Simulation summary

## CuSbTeSe (P3m1, no. 156)
HSE results
theoretical E_g: 1.02 eV